Computed values

CdSn12Te10S3 in R3 by DFT-r2SCAN -> formation energy from the elements -0.29 eV per atom
Rb2Li2Mg3H5F5 in Immm by r²SCAN+rVV10 -> formation energy from the elements -1.93 eV per atom
L12-ordered CoPt3 by DFT-r2SCAN -> formation energy from the elements -0.13 eV per atom
Ba9Pb16Zr6Ti2O25Se2S14 in Fmm2 by DFT-r2SCAN -> formation energy from the elements -2.28 eV per atom